Computed values

Within r2SCAN+D3(BJ), W3S2Se4 (space group P3m1, No. 156) (uniaxial strain ∥ [11-20]: +1%) is found to have a me* of 0.40 m₀.

Within r2SCAN, Sn2BiSbS5 (space group Cmc21) (remark: doubtful: the gap is so narrow that the bands may be inverted) is found to have a me* of 0.69 m₀.

CdZnS2 (space group P3m1) (-1% biaxial strain in the (0001) plane) was studied in PBEsol, where its me* equals 0.14 m₀.

Within r2SCAN, Ac2HfN2Te2 (space group I4/mmm) (remark: doubtful) is found to have a me* of 0.33 m₀.

InCuPbS3 (space group Cmcm, No. 63) was studied in r2SCAN (remark: doubtful), where its me* equals 0.34 m₀.

Within PBEsol, TiSi2O6 (space group C2, No. 5) (sheared by +1.8% between the [001] and [010] axes) (remark: doubtful) is found to have a me* of 5.78 m₀.

Ca2SOCl2 (space group C2) was studied in rSCAN, where its me* equals 0.76 m₀.

Sr2MgTe3 (space group P-3m1, No. 164) was studied in LDA, where its me* equals 0.35 m₀.

Ge2H12Al2N2 (space group P21/c) was studied in HSE06, where its me* equals 0.85 m₀.

Within r2SCAN+rVV10, C4H12Cl2CoN20 (space group P4nc, No. 104) (at a pressure of 16 GPa) (remark: doubtful) is found to have a me* of 2.51 m₀.

Within LDA, GaAlAs2 (space group P3m1) (on the lattice of GaAlP2) (remark: doubtful) is found to have a me* of 0.14 m₀.

CdHgZn2Te2Se2 (space group P1, No. 1) (in the unit cell of MgHgZn2Te2Se2) was studied in HSE06, where its me* equals 0.09 m₀.

Zn3Hg2STe4 (space group R3m, No. 160) was studied in HISS, where its me* equals 0.12 m₀.

Within r2SCAN-L, Au2Al2GeO6 (space group C2/m, No. 12) is found to have a me* of 0.59 m₀.

Within r2SCAN, InAl7As7Sb (space group Cm, No. 8) (remark: doubtful) is found to have a me* of 0.36 m₀.

LiCd2GaTe4 (space group I-42m, No. 121) was studied in PBEsol+D3(BJ), where its me* equals 0.13 m₀.

Li9BiSb2 (space group Immm) (+0.75% biaxial strain in the (001) plane) was studied in HSE06 (remark: doubtful), where its me* equals 0.34 m₀.

MgGeIn2O5 (space group P3m1, No. 156) was studied in rev-vdW-DF2, where its me* equals 0.23 m₀.

Within HLE17, GeH3Cl (space group Cmc2_1, No. 36) (biaxial ε∥ = -1%, (001) plane) is found to have a me* of 0.76 m₀.

Within LDA, CdSnO3 (space group R32) is found to have a me* of 0.15 m₀.

Pb3Mg3S2Se4 (space group P-3m1, No. 164) was studied in r2SCAN, where its me* equals 0.46 m₀.

Rb2TeAt6 (space group I4/m, No. 87) was studied in PBEsol, where its me* equals 0.43 m₀.

Zn2HgS2Te (space group I-4m2, No. 119) (at a pressure of 6 GPa) was studied in PBEsol, where its me* equals 0.09 m₀.

In3GaP3Sb (space group Amm2, No. 38) was studied in r2SCAN, where its me* equals 0.06 m₀.